Simulation summary

* Ca<sub>2</sub>ZnAs<sub>2</sub> in Cmc2<sub>1</sub>, at a temperature of 600 K: r2SCAN frequency at which the normalised accumulated lattice thermal conductivity reaches 50% 49 cm^-1, frequency at which the normalised accumulated lattice thermal conductivity reaches 90% 143 cm^-1
* MgBeTe<sub>2</sub> in P-4m2: r2SCAN+rVV10 and r2SCAN k²_max (thickness-shear mode) 0.3 %, highest transverse thin-film piezoelectric coefficient e<sub>31</sub>,f 0.08 C/m², maximum piezoelectric energy-harvesting figure of merit (FOM) 0.09 GPa
* Sc<sub>4</sub>As<sub>3</sub>S in Cmmm: r2SCAN (1/ρ)(dρ/dT) at 300 K 0.39 % per K, ρ(77 K) 1.6 μΩ·cm, 300 K resistivity of a 8 nm line along the most conductive of the three axes 32 μΩ·cm, current-weighted electron mean free path at 300 K 14 nm, Drude scattering time τ at 300 K 19 fs, electronic thermal conductivity LσT at 300 K (Wiedemann–Franz) 44 W/m-K
* Ba2YFe3O8 in P4/mmm: r2SCAN+U √⟨u²⟩ per Cartesian component for Ba at 298 K 0.075 Å, √⟨u²⟩ per Cartesian component for Y at 298 K 0.068 Å, √⟨u²⟩ per Cartesian component for Fe at 298 K 0.067 Å, √⟨u²⟩ per Cartesian component for O at 298 K 0.081 Å
* YTiSi2O7 in C2: r2SCAN+U and HSE06 (remark: signs depend on the cell's orientation) piezoelectric modulus e<sub>14</sub> 0.35 C/m², piezoelectric modulus e<sub>16</sub> 0.22 C/m², piezoelectric modulus e<sub>21</sub> -0.34 C/m², piezoelectric modulus e<sub>22</sub> -0.34 C/m², piezoelectric modulus e<sub>23</sub> -0.38 C/m², piezoelectric modulus e<sub>25</sub> 0.30 C/m²
* Ag2CdSiSe4 in I-42m, electrons: r2SCAN + spin-orbit coupling (remark: The undoped crystal's own electrons and holes change the coefficient by 10 μV/K or more up to 10¹⁸ per cm³ at 900 K, and the second set's often at heavier doping and lower temperature too. Those values hang on the gap, and on giving electrons and holes the same relaxation time. r2SCAN usually makes a gap too narrow. HSE06 gives these bands a gap of 1.40 eV) thermoelectric power at 300 K and a carrier density of 1e+18 cm⁻³ -233 μV/K, thermoelectric power at 300 K and a carrier density of 1e+19 cm⁻³ -83 μV/K, thermoelectric power at 300 K and a carrier density of 1e+20 cm⁻³ -24 μV/K
* SrZrTeO<sub>6</sub> in P-31c: HSE06 ion-clamped dielectric constant 3.26, n 1.81, optical anisotropy Δn 0.210, reflectivity below the band gap 0.083, electronic polarizability 13.7 Å³ per formula unit
* Pd<sub>5</sub>ZnP in P4/mmm: r2SCAN electron-phonon coupling strength 0.22, partial λ of the lowest three phonon branches relative to λ<sub>tot</sub> 39 %, superconducting transition temperature 0.00 K, anisotropic superconducting transition temperature 0.00 K, electronic specific heat coefficient γ including electron-phonon enhancement 5.7 mJ/(K² mol of formula units), DOS at E<sub>F</sub> summed over both spin channels 0.28 per eV per atom
* MnIrZn<sub>2</sub> in I4/mmm: PBEsol ω<sub>p</sub> for majority-spin electrons 4.9 eV, majority-spin density of states at the Fermi level 0.17 per eV per atom, λ<sub>ep</sub> for majority-spin carriers 0.26, majority-spin transport electron-phonon coupling constant 0.25, spin-resolved plasma frequency (minority channel) 3.7 eV, minority-spin electronic density of states N_↓(E<sub>F</sub>) 0.32 per eV per atom
* TeO<sub>2</sub> in C2/c: r2SCAN+rVV10 percentage lattice strain Δa/a at 1% volume dilatation 0.11, percentage b-axis strain at 1% volumetric strain 0.80, percentage lattice strain Δc/c at 1% volume dilatation 0.07
* AgAlTe<sub>2</sub> in I-42d: r2SCAN+rVV10 sum of the elastic compliance constants s<sub>11</sub> and s<sub>12</sub> at 0 K 21.8 1/TPa, compliance coefficient S13 (0 K) -15.3 1/TPa, compliance coefficient S33 (0 K) 38.0 1/TPa
* Rb2WS4 in Pnma: r2SCAN+rVV10 root-mean-square displacement of sulfur atoms along a at 298 K 0.158 Å, root mean square displacement (RMSD) of S along the crystallographic b axis at 298 K 0.166 Å, rms vibrational amplitude of sulfur in the c direction at 298 K 0.174 Å
* tetragonal YOF in P4/nmm: r2SCAN slope of E<sub>g</sub>(T) at T = 300 K -1.27 meV/K, zero-point renormalization of the band gap -632 meV, total bandgap shift (zero-point + thermal) at 300 K -844 meV, E<sub>g</sub>(300 K) − E<sub>g</sub>(0 K) -212 meV, average electronic dielectric constant 3.20
* BaPtS<sub>2</sub> in Cmcm: HSE06 + spin-orbit coupling S<sub>a</sub> (undoped, 600 K) -747 μV/K, S<sub>a</sub> (undoped, 900 K) -629 μV/K, undoped b-axis Seebeck coefficient at 600 K -892 μV/K, undoped b-axis Seebeck coefficient at 900 K -660 μV/K, intrinsic S<sub>cc</sub>(600 K) 188 μV/K, intrinsic S<sub>cc</sub>(900 K) 124 μV/K
* LaBi<sub>3</sub>S<sub>6</sub> in P2<sub>1</sub>/m, free carriers (electrons): HSE06 + spin-orbit coupling thermoelectric power at 900 K and a carrier density of 1e+18 cm⁻³ -620 μV/K, thermoelectric power at 900 K and a carrier density of 1e+19 cm⁻³ -427 μV/K, thermoelectric power at 900 K and a carrier density of 1e+20 cm⁻³ -231 μV/K, thermoelectric power at 900 K and a carrier density of 1e+21 cm⁻³ -52 μV/K
* PbS<sub>2</sub> in Pa-3: r2SCAN+rVV10 (remark: has imaginary modes) min. phonon freq. (imag. as negative) -17 cm^-1, max. phonon frequency 489 cm^-1
* CuTiO<sub>3</sub> in P-1: r2SCAN root-mean-square displacement of copper atoms along a at 298 K 0.072 Å, root mean square displacement (RMSD) of Cu along the crystallographic b axis at 298 K 0.074 Å, rms vibrational amplitude of copper in the c direction at 298 K 0.063 Å, root-mean-square displacement of titanium atoms along a at 298 K 0.068 Å, root mean square displacement (RMSD) of Ti along the crystallographic b axis at 298 K 0.066 Å, rms vibrational amplitude of titanium in the c direction at 298 K 0.068 Å
* NiCrO(PO4) in C2/c, at 600 K: r2SCAN+U κ<sub>lat</sub> 6.2 W/m-K, isotopically pure κ<sub>ph</sub> 6.3 W/m-K, lattice thermal conductivity at a grain size of 100 nm 4.8 W/m-K, thermal diffusivity α (lattice only) 1.8 mm²/s, isochoric volumetric heat capacity 3.40 MJ/(m³ K), specific-heat-weighted anharmonic phonon linewidth in percent of frequency 2.7
* CsBeF<sub>3</sub> in Pnma, valence-band holes: r2SCAN + spin-orbit coupling (remark: The holes are so heavy that they may hop rather than move in bands, which the calculation assumes) thermoelectric power at 600 K and a carrier density of 1e+18 cm⁻³ 848 μV/K, thermoelectric power at 600 K and a carrier density of 1e+19 cm⁻³ 650 μV/K, thermoelectric power at 600 K and a carrier density of 1e+20 cm⁻³ 452 μV/K, thermoelectric power at 600 K and a carrier density of 1e+21 cm⁻³ 253 μV/K
* Pt<sub>2</sub>Si in P-62m, valence-band holes: r2SCAN + spin-orbit coupling (remark: The undoped crystal's own electrons and holes change the coefficient by 10 μV/K or more up to 10²¹ per cm³ at 300 K, up to 10²¹ at 600 K and up to 10²¹ at 900 K, and the second set's often at heavier doping and lower temperature too. Those values hang on the overlap, and on giving electrons and holes the same relaxation time. HSE06 gives these bands no gap) thermoelectric power at 300 K and a carrier density of 1e+18 cm⁻³ 7 μV/K, thermoelectric power at 300 K and a carrier density of 1e+19 cm⁻³ 7 μV/K, thermoelectric power at 300 K and a carrier density of 1e+20 cm⁻³ 7 μV/K, thermoelectric power at 300 K and a carrier density of 1e+21 cm⁻³ 7 μV/K
* La<sub>2</sub>InGaO<sub>6</sub> in P2<sub>1</sub>/c, at a temperature of 600 K: r2SCAN cubic anharmonic force as a percentage of the harmonic force at classical thermal displacements 22, four-phonon percentage of the total scattering rate of heat-carrying phonons 11, coherences' conductivity κ<sub>C</sub> as a percentage of total lattice thermal conductivity 29
* SiP<sub>2</sub>Se<sub>6</sub> in R3, valence-band holes: r2SCAN + spin-orbit coupling (remark: The undoped crystal's own electrons and holes change the coefficient by 10 μV/K or more up to 10¹⁸ per cm³ at 900 K, and the second set's often at heavier doping and lower temperature too. Those values hang on the gap, and on giving electrons and holes the same relaxation time. r2SCAN usually makes a gap too narrow. HSE06 gives these bands a gap of 1.72 eV) thermoelectric power at 300 K and a carrier density of 1e+18 cm⁻³ 714 μV/K, thermoelectric power at 300 K and a carrier density of 1e+19 cm⁻³ 516 μV/K, thermoelectric power at 300 K and a carrier density of 1e+20 cm⁻³ 321 μV/K, thermoelectric power at 300 K and a carrier density of 1e+21 cm⁻³ 138 μV/K
* Ag<sub>2</sub>SeO<sub>4</sub> in Fddd: r2SCAN Froehlich coupling parameter of the electron polaron 2.23, electron-polaron binding energy E<sub>b</sub> 63 meV, effective mass of the electron polaron 0.55 mₑ, average longitudinal optical (LO) phonon energy 27 meV
* BiInTeO<sub>6</sub> in P-31c, at a temperature of 600 K: r2SCAN median free path ℓ of the phonons that carry heat 10 nm, median group velocity of heat-carrying phonons 2.3 km s⁻¹, κ-weighted median phonon relaxation time 4.5 ps
* AlN in P4<sub>2</sub>/mnm: r2SCAN average on-site harmonic force constant for aluminum 358 N/m, average on-site harmonic force constant for nitrogen 351 N/m
* sudovikovite (PtSe<sub>2</sub>), valence-band holes: HSE06 + spin-orbit coupling maximum PF/τ at 600 K with a Seebeck coefficient of at least 100 μV/K in magnitude 13 ×10¹⁰ W/(m K² s), maximum PF/τ at 900 K with a Seebeck coefficient of at least 100 μV/K in magnitude 29 ×10¹⁰ W/(m K² s)
* CaCoP<sub>2</sub>O<sub>7</sub> in P-1, at a temperature of 600 K: r2SCAN+U 50% thermal conductivity accumulation frequency at 100 nm grain size 102 cm^-1, 90% thermal conductivity accumulation frequency at 100 nm grain size 947 cm^-1
* HgZnS2 in Pmn21: r2SCAN hull distance 31 meV atom⁻¹, cohesion energy 2.54 eV/atom, mass density 6.09 g cm⁻³, formation energy with SOC -0.588 eV/atom
* Ca<sub>3</sub>TeO<sub>6</sub> in R-3, at a temperature of 600 K: r2SCAN 50% thermal conductivity accumulation frequency at 100 nm grain size 79 cm^-1, 90% thermal conductivity accumulation frequency at 100 nm grain size 186 cm^-1
* LiBa<sub>2</sub>Si<sub>3</sub> in Fddd: r2SCAN + spin-orbit coupling (remark: The undoped crystal's own electrons and holes change the coefficient by 10 μV/K or more up to 10¹⁹ per cm³ at 300 K, up to 10²⁰ at 600 K and up to 10²¹ at 900 K, and the second set's often at heavier doping and lower temperature too. Those values, of which some even have their sign reversed, hang on the gap, and on giving electrons and holes the same relaxation time. r2SCAN usually makes a gap too narrow. HSE06 gives these bands a gap of 0.35 eV) intrinsic carrier conc. (T = 300 K) 9.8e+17 per cm³, intrinsic carrier conc. (T = 600 K) 3e+19 per cm³, intrinsic carrier conc. (T = 900 K) 1.2e+20 per cm³
* Ca<sub>2</sub>Zn<sub>2</sub>P<sub>3</sub> in C2/m, free carriers (electrons): r2SCAN + spin-orbit coupling (remark: The undoped crystal's own electrons and holes change the coefficient by 10 μV/K or more up to 10¹⁸ per cm³ at 600 K and up to 10¹⁹ at 900 K, and the second set's often at heavier doping and lower temperature too. Those values hang on the gap, and on giving electrons and holes the same relaxation time. r2SCAN usually makes a gap too narrow. HSE06 gives these bands a gap of 0.98 eV) thermoelectric power at 900 K and a carrier density of 1e+18 cm⁻³ -45 μV/K, thermoelectric power at 900 K and a carrier density of 1e+19 cm⁻³ -326 μV/K, thermoelectric power at 900 K and a carrier density of 1e+20 cm⁻³ -228 μV/K, thermoelectric power at 900 K and a carrier density of 1e+21 cm⁻³ -58 μV/K
* Nb4VO12 in P1: r2SCAN+U atomic volume 12.6 A^3/atom